At the LDA level, a two-layer MoSe2/MoSSe heterostack (bottom to top: MoSe2, then S-Mo-Se, on sites AbA BaB) (sites lettered from the bottom, anions in capitals, strained to a common lattice) (remark: not checked against measurements) shows an E_VBM − E_vac (top side) of -4.784 eV and a vacuum-aligned CBM (top-side vacuum reference) of -3.918 eV.
According to optB88-vdW//rev-vdW-DF2, N2H4* decomposition to 2 NH2* on the (0001) surface of ruthenium already carrying 1.9 cyclopentadienyl (Cp) groups per square nanometer (1.59 nm² cell) (remark: the same calculation in rev-vdW-DF2 missed its lab check on clean surfaces' barriers) has a transition-state energy relative to the adsorbed reactant of 0.27 eV and a reverse barrier referenced to the products adsorbed separately of 2.17 eV.
At the r2SCAN+rVV10 level, the reaction [C2H5S]* + HfCl4 → Cl* + [C2H5S]HfCl3 at a full inhibitor layer of diethyl disulfide (bound by Et2S2 → 2 C2H5S*; 2.7 per nm²) on pristine W(110) (1.48 nm² cell) (remark: not checked against measurements) shows an energy of the adsorbed products relative to the separated reactants of -0.37 eV and a reaction energy to the fully separated products, referenced to the separated reactants of 1.04 eV.
At the r2SCAN level, an O atom (neighbours In at 2.03 Å (which has 5 O), In at 2.05 Å (6 O), In at 2.08 Å (6 O)) in In-Ga-Zn oxide (amorphous, 3:1:2 metal atomic ratio) (defect-free, quenched sample 3) (remark: not checked against measurements; a learned potential made the glass) shows an O 1s BE shift (initial state only) vs. mean O BE of the defect-free film of -0.24 eV.
According to PBEsol ΔSCF on r2SCAN+rVV10 geometries, an O atom (bonded to H and C; donating an H bond to F, donating an H bond to O) of intact adsorbed hexafluoroacetylacetone (enol) on fluorinated monoclinic HfO2(-111) surface (18.3 F/nm²) (coverage 0.76 per nm²) (remark: its lab check passed, but had no case like this; the surface is metastable, as it has a lower form; a bond of the surface opens) has an O 1s binding energy (referenced to the vacuum level of the adsorbate-free surface, calibrated to one measured line) of 540.47 eV and an O 1s binding energy shift relative to the substrate peak of 2.64 eV.
At the PBE0-D3(BJ)//ωB97X-D3(BJ) level, dissociative electron capture by (CF3)2CO in the gas phase giving CF3CO + CF3⁻ (parent molecule: hexafluoroacetone) (remark: not checked against measurements) shows a 0 K thermochemical limit for the reaction of 1.84 eV.
At the HSE06 ΔSCF on r2SCAN+rVV10 geometries level, a surface N atom (bonded to 2 Si, and to Hf of the adsorbate; 1.5 Å below the adsorbate-free surface's top heavy atom) beside the adsorbed product of the step N-H* + N-HfCl3* → (N)2HfCl2* + HCl (earlier: HfCl4 binds at N-H and loses Cl as HCl) on NH2/NH-terminated β-Si3N4(0001) with 6.0 NH2 nm⁻² and 6.0 NH nm⁻² (coverage 0.67 per nm²) (remark: its lab check passed, but had no case like this; the product may have lower forms) shows a N 1s binding energy (referenced to the vacuum level of the adsorbate-free surface, calibrated to one measured line) of 399.89 eV and a N 1s binding energy shift relative to the substrate peak of -0.55 eV.
According to DD-RSH-CAM, interstitial Pt in 4H-SiC [P63mc] has a nearest-neighbor Pt-C distance (charge state +2) of 1.83 Å, a nearest-neighbor Pt-C distance (charge state +1) of 1.91 Å and a nearest-neighbor Pt-C distance (charge state 0) of 1.99 Å.
According to r2SCAN on r2SCAN+rVV10 geometries, one CO2 molecule in SiOCN glass (H atomic fraction 11%, model stoichiometry Si40O40N18C10H14) (remark: not checked against measurements; the glass is a bond-switching model; for the intact gas, which may also react with the glass) has an energy of solution at the energetically preferred site (w.r.t. the free gas, negative means bound, median of 5 model cells) of -0.23 eV.
According to scalar-relativistic r2SCAN, an isolated neutral He–Ge atom pair (lowest electronic state found) has a highest occupied one-electron energy level at an internuclear separation of 2.2 Å of -4.64 eV and a highest occupied one-electron energy level at an internuclear separation of 2.4 Å of -4.66 eV.
At the HSE06 level, N_O in a-InGaZnO4 (cooling rate 3 K/ps) (at an O site originally bonded to Ga at 1.87 Å, Zn at 2.06 Å, In at 2.12 Å) (remark: a learned potential made the glass; not checked against measurements, and a related check on crystals missed; one site in one model) shows an energy of the oxygen vacancy filling reaction with half a molecule of N2 (defect charge 0 unfilled and -1 filled, Fermi level at the conduction band minimum, negative if favoured) of -0.10 eV and an energy of the oxygen vacancy filling reaction with half a molecule of N2 (defect charge +2 unfilled and -1 filled, Fermi level at the conduction band minimum, negative if favoured) of -0.28 eV.
According to RPBE-D3//r2SCAN+rVV10, atomic Cl adsorbed on amorphous SiO2 with 2.1 OSiMe3 and 2.1 OH per nm² (coverage 0.69 per nm²) (remark: not checked against measurements; distant slab atoms move, so it may depend on the cell's size; one small patch, and a learned potential made the glass; the surface is metastable, as it has a lower form; at best metastable, as a reacted form is lower in r2SCAN+rVV10) has an E_slab+ads − E_slab − E_ads,free of -0.49 eV and an adsorption energy per half Cl2 molecule consumed, free Cl2 as reference of 0.81 eV.
According to r2SCAN on HSE06 geometries, Cu_Ti in anatase titanium(IV) oxide (charge -1, spin 1, about D2d symmetry, nucleus: Ti with 6 O at 1.87 to 1.98 Å, 3.74 Å from the atom with the most spin, mean of 4 alike) has a Voronoi spin population of the atom of 0.019 electrons.
At the scalar-relativistic r2SCAN level, an isolated neutral S–Se atom pair (lowest electronic state found) shows a highest occupied one-electron energy level at an internuclear separation of 0.2 Å of -3.34 eV, a highest occupied one-electron energy level at an internuclear separation of 0.25 Å of -4.69 eV, a highest occupied one-electron energy level at an internuclear separation of 0.3 Å of -4.46 eV, a highest occupied one-electron energy level at an internuclear separation of 0.35 Å of -3.92 eV, a highest occupied one-electron energy level at an internuclear separation of 0.4 Å of -3.58 eV and a highest occupied one-electron energy level at an internuclear separation of 0.45 Å of -3.32 eV.
According to RPBE//rev-vdW-DF2, Mo(321) with an adlayer of Al atoms (1.11 nm² cell) (remark: not checked against measurements) has a mean formation energy per adsorbate at 0.9 per nm², against Al(s) of -1.10 eV, a mean formation energy per adsorbate at 5.4 per nm², against Al(s) of -1.34 eV, a mean formation energy per adsorbate at 10.8 per nm², against Al(s) of -1.06 eV and a mean formation energy per adsorbate at 16.2 per nm², against Al(s) of -0.73 eV.
At the unimolecular rate theory on ωB97M-V//PBE0-D3(BJ) level, gaseous BH2I (10 Pa in 100 Pa of N2) (remark: this method missed its lab check on main-group rates) shows a common logarithm of the upper bound to the total one-step unimolecular thermal decomposition rate in s⁻¹ at 100 °C of -37.6, a common logarithm of the upper bound to the total one-step unimolecular thermal decomposition rate in s⁻¹ at 200 °C of -27.3, a common logarithm of the upper bound to the total one-step unimolecular thermal decomposition rate in s⁻¹ at 300 °C of -20.6 and a common logarithm of the upper bound to the total one-step unimolecular thermal decomposition rate in s⁻¹ at 400 °C of -15.9.
At the HSE06 level, Y on Mo's site in 2H-MoTe2 [P63/mmc] shows a nearest-neighbor Y-Te distance (charge state 0) of 2.91 Å, an Y dopant offset from the lattice site at q = 0 of 0.01 Å, a nearest-neighbor Y-Te distance (charge state -1) of 2.91 Å, an Y dopant offset from the lattice site at q = -1 of 0.05 Å, a nearest-neighbor Y-Te distance (charge state -2) of 2.90 Å and an Y dopant offset from the lattice site at q = -2 of 0.05 Å.
At the transition-state theory on ωB97M-V//r2SCAN+rVV10 level, the reaction CH3* + H* → CH4(g) (recombinative desorption) at two bonded surface atoms (Sc-CH3 and N-H) on GaN (10-10) surface, otherwise clean (1.32 nm² cell) (remark: r2SCAN+rVV10 missed its lab check on barriers) shows a log10 of the rate constant in s⁻¹ at 700 °C of 6.1, a log10 of the rate constant in s⁻¹ at 900 °C of 7.2 and a log10 of the rate constant in s⁻¹ at 1100 °C of 7.9.
According to r2SCAN ΔSCF, O_i-Hf_In in bixbyite diindium trioxide [Ia-3, No. 206] (charge +1, on the In site with 6 O at 2.13 to 2.23 Å, atom: Hf with 7 O at 2.08 to 2.19 Å, part of the defect) (remark: such values missed their lab check, which had only other elements; the frozen core may make Hf's shifts 10 to 20% too large) has a ΔE_B(Hf 4f) relative to Hf_In (q = +1) of -0.16 eV, an initial-state component of the Hf 4f XPS chemical shift, referenced to hafnium substituting for indium in the +1 charge state of -0.16 eV and a final-state relaxation contribution to the Hf 4f BE shift (reference: Hf on the In sublattice at charge +1) of 0.00 eV.
According to r2SCAN+rVV10 on rescaled rev-vdW-DF2 geometries, W in place of one Mo atom 3.1 Å below the Si-terminated tetragonal MoSi2(112) surface (remark: the same calculation in rev-vdW-DF2 missed its lab check on pure metals) has a substitution energy of W for Mo relative to bulk W and bulk Mo of 0.51 eV and an E_seg (vs. equivalent site 5.0 Å deep, negative when this site is preferred) of 0.01 eV.
At the optB88-vdW//rev-vdW-DF2 level, the SiBrI3 adsorbate on the Si termination of TiSi(210) (axis convention b < c < a) (remark: the same calculation in rev-vdW-DF2 missed its lab check; an adsorbate has partly split; some starts fell apart, so it may be short-lived) shows a chemisorption or physisorption energy (negative if bound) of -2.52 eV and a ΔE_f [HBr(g)/SiH4(g)/HI(g)/H2(g) reference] of -5.33 eV.
According to transition-state theory on PBE0-D3(BJ)//ωB97M-V, the gas-phase reaction Zr(MeCp)(OiPr)3 → Zr(MeCp)H(OiPr)2 + Me2CO (remark: not checked against measurements; the saddle lies below the separated products) has a log10 of the high-pressure-limit unimolecular rate constant k∞ in s⁻¹ at 200 °C of -9.4, a log10 of the high-pressure-limit unimolecular rate constant k∞ in s⁻¹ at 300 °C of -5.6 and a log10 of the high-pressure-limit unimolecular rate constant k∞ in s⁻¹ at 400 °C of -2.9.
At the transition-state theory on optB88-vdW//r2SCAN+rVV10 (no better than guessing on published processes) level, the initial uptake of tricarbonyl(trimethylenemethane)ruthenium after the inhibitor HCOOH (100 Pa; a layer with a one-molecule gap in each cell wherever it stays) on bare TiN(100) versus amorphous SiO2 with 4.1 OH per nm² (precursor at 10 Pa) (remark: r2SCAN+rVV10 missed its lab check on sticking probabilities; first steps on ideal surfaces, not a film's selectivity; one patch of a glass that a learned potential made; the limits are for a further step that takes 1 s or no time; the reference surface relaxed to a lower form; the slab has a lower form; this approach missed its lab check on selectivity; uptake on SiO2 is rough; uptake on TiN(100) may be too low) shows a lower-bound log₁₀ uptake-rate ratio, TiN(100)/SiO2, at 150 °C of -3.9, a lower-bound log₁₀ uptake-rate ratio, TiN(100)/SiO2, at 250 °C of -3.1, a lower-bound log₁₀ uptake-rate ratio, TiN(100)/SiO2, at 350 °C of -2.7, a log10 of the TiN(100)/SiO2 uptake rate ratio, upper limit, at 150 °C of 5.4, a log10 of the TiN(100)/SiO2 uptake rate ratio, upper limit, at 250 °C of 5.0 and a log10 of the TiN(100)/SiO2 uptake rate ratio, upper limit, at 350 °C of 4.1.
According to scalar-relativistic Hartree-Fock, an isolated neutral O–Mg atom pair (lowest electronic state found, head-on collision, by centre-of-mass energy) (remark: not checked against measurements) has a turning-point distance for a collision energy of 1000 eV of 0.3035 Å and a turning-point distance for a collision energy of 3000 eV of 0.1725 Å.